Computed values

orthorhombic NaTlS [Pnma, orthorhombic] was studied in DFT (r2SCAN), where its bulk modulus equals 31 GPa.

Within DFT (r2SCAN), rhombohedral HoBO3 [R-3c, rhombohedral] is found to have a bulk modulus of 157 GPa.

rhombohedral Sc4CO3 [R-3m, rhombohedral] was studied in DFT (r2SCAN), where its bulk modulus equals 176 GPa.

monoclinic Sr3Ag8TiNb3O13 [C2, monoclinic] was studied in r2SCAN+rVV10, where its bulk modulus equals 126 GPa.

triclinic Cs8Rb2Hf5O2F30 [P-1, triclinic] was studied in r2SCAN+rVV10, where its bulk modulus equals 30 GPa.

triclinic AlVO4 [P-1, triclinic] was studied in r2SCAN+U, where its bulk modulus equals 122 GPa.

Within DFT (r2SCAN), NaGeB3 [Pnnm] is found to have a bulk modulus of 100 GPa.

Within DFT (r2SCAN), Cu6Zn6Al [Fmm2] is found to have a bulk modulus of 128 GPa.

Within r2SCAN+rVV10, K2In2BiAs [P4mm] is found to have a bulk modulus of 24 GPa.

Within DFT (r2SCAN), KTaO3 [Pm-3m] is found to have a bulk modulus of 209 GPa. In experiments on it, the bulk modulus is 235 GPa (cubic perovskite, adiabatic).

Within DFT (r2SCAN), monoclinic Cu2ZnP8 [P21/c, monoclinic] is found to have a bulk modulus of 81 GPa.

Within r2SCAN+rVV10, monoclinic Ge(SO4)2 [C2/c, monoclinic] is found to have a bulk modulus of 20 GPa.

Within r2SCAN+rVV10, hexagonal ZrF2 [P63/mmc, hexagonal] is found to have a bulk modulus of 58 GPa.

tetragonal CaLaNd2Te4 [P4/mmm, tetragonal] was studied in DFT (r2SCAN), where its bulk modulus equals 56 GPa.

CaIrSi3 [I4mm] was studied in DFT (r2SCAN), where its bulk modulus equals 119 GPa.

Within DFT (r2SCAN), tetragonal ScMnRh2 [P4/mmm, tetragonal] is found to have a bulk modulus of 158 GPa.

pyrite IrO2 was studied in DFT (r2SCAN), where its bulk modulus equals 321 GPa.

Within DFT (r2SCAN), orthorhombic Sc2HfPt3 [Cmcm, orthorhombic] is found to have a bulk modulus of 145 GPa.

Mn5Si3-type Zr5Si3 [P63/mcm] was studied in DFT (r2SCAN), where its bulk modulus equals 133 GPa.

hexagonal Rh3PbSn2 [P-62m, hexagonal] was studied in DFT (r2SCAN), where its bulk modulus equals 140 GPa.

Within r2SCAN+rVV10, monoclinic La3YSb4Te4 [Cm, monoclinic] is found to have a bulk modulus of 57 GPa.

tetragonal TiNbSi2Te2 [P4mm, tetragonal] was studied in r2SCAN+rVV10, where its bulk modulus equals 59 GPa.

cubic ZnSeS [P213, cubic] was studied in DFT (r2SCAN), where its bulk modulus equals 73 GPa.

tetragonal Li2InGaTe4 [I-4, tetragonal] was studied in r2SCAN+rVV10, where its bulk modulus equals 30 GPa.

orthorhombic DyNiAl4 [Cmcm, orthorhombic] was studied in DFT (r2SCAN), where its bulk modulus equals 102 GPa.

Within r2SCAN+rVV10, rhombohedral PbSeO3 [R3m, rhombohedral] is found to have a bulk modulus of 37 GPa.

Within DFT (r2SCAN), monoclinic Li2MgSc4Si8O24 [C2/m, monoclinic] is found to have a bulk modulus of 84 GPa.

orthorhombic CaMnSiS4 [I222, orthorhombic] was studied in DFT (r2SCAN), where its bulk modulus equals 34 GPa.

hexagonal MgRhIn [P-62m, hexagonal] was studied in DFT (r2SCAN), where its bulk modulus equals 105 GPa.

Within DFT (PBEsol), LiPtAl2 [Fm-3m] is found to have a bulk modulus of 134 GPa.

Within r2SCAN+rVV10, monoclinic AuGeSiP3 [Cc, monoclinic] is found to have a bulk modulus of 96 GPa.

Within r2SCAN+rVV10, NH4In4IBr4 [Cm] is found to have a bulk modulus of 16 GPa.